First-principles data

Within DFT-PBEsol, the (112̄0) facet of trigonal TiSiC₂ (P3m1, #156) (6.5 Å film) is found to have an EA of 3.48 eV. Within PBE+D3(BJ), an atomically thin sheet of tetradymite-type Bi₂Se₂Te (1 layer) is found to have an EA of 4.72 eV. The (110) surface of CdHgTe2 (Pmc21) (11.9 Å film) was studied in PBEsol+D3(BJ), where its EA equals 4.19 eV. Within DFT (LDA), a sheet of BiSb5Te9 (Cm) (2 layers) is found to have an EA of 4.42 eV. The (001) surface of HfSe2 (P21/c) (16.2 Å film) was studied in DFT-PBE, where its EA equals 4.43 eV. Within DFT (LDA), the (100) facet of tetragonal KLaTi₂O₆ (I4̄2m, #121) (5.5 Å film) is found to have an EA of 2.31 eV. Within DFT (LDA), a sheet of BiSbS3 (R3m) (1 layer) (remark: doubtful) is found to have an EA of 5.63 eV. Within DFT (LDA), the (11-20) surface of GaInAsBi (P3m1) (6.5 Å film) is found to have an EA of 4.53 eV. Within DFT-PBE, the (100) surface of Na3Ag2Cl5 (C2/m) (22.9 Å film) is found to have an EA of 4.30 eV. The (010) facet of monoclinic In₄AlAs₅ (Cm, #8) (6.5 Å film) was studied in DFT-HSE06, where its EA equals 4.32 eV. Within PBEsol+D3, the (110) facet of orthorhombic tridymite (silica) (C222₁, #20) (4.4 Å film) is found to have an EA of 2.31 eV. As measured, SiO2 (amorphous) has an electron affinity of 0.9 eV (298 K). Within DFT-PBEsol, the (110) facet of tetragonal GeSiO₄ (I4₁md, #109) (6.5 Å film) is found to have an EA of 5.47 eV. Within PBE+D3, the (0001) facet of rhombohedral cadmium metastannate (15.0 Å film) is found to have an EA of 5.00 eV. The (100) facet of orthorhombic RbO (Immm, #71) (8.3 Å film) was studied in DFT-PBE, where its EA equals 0.97 eV. Within DFT-PBE, the (100) facet of tetragonal tungsten trioxide (P4/ncc, #130) (10.5 Å film) is found to have an EA of 7.01 eV. Experimentally, WO3 (P21/c) has an electron affinity of 6.4 eV. The (11-20) surface of BeZnO2 (P3m1) (5.9 Å film) was studied in PW91, where its EA equals 3.48 eV. The (0001) facet of corundum-type indium oxide (R3̄c, #167) (9.7 Å film) was studied in HSE06@PBE, where its EA equals 4.68 eV. In the lab, In2O3 (Ia-3) shows an electron affinity of 4.5 eV. The (112̄0) facet of rhombohedral ZnSnPAs (R3m, #160) (4.1 Å film) was studied in DFT-PBE, where its EA equals 4.18 eV. Within PBEsol+D3(BJ), the (111) surface of antifluorite Mg2Ge (Fm-3m) (3.7 Å film) is found to have an EA of 2.42 eV. Within PW91, the (100) facet of tetragonal lithium thiophosphate (I4̄2m, #121) (8.3 Å film) is found to have an EA of 3.41 eV. Within DFT-HSE06, the (112̄0) facet of trigonal Al₃P₂As (P3m1, #156) (5.9 Å film) is found to have an EA of 4.93 eV. Within DFT-PBEsol, the (112̄0) facet of rhombohedral GaVC₂ (R3m, #160) (8.2 Å film) is found to have an EA of 3.99 eV. Within DFT-PBEsol, the (110) facet of half-Heusler TiNiSi (7.8 Å film) is found to have an EA of 4.02 eV. Within DFT-PBEsol, the (110) facet of orthorhombic thallium lead iodide (Cmcm, #63) (17.5 Å film) is found to have an EA of 3.69 eV.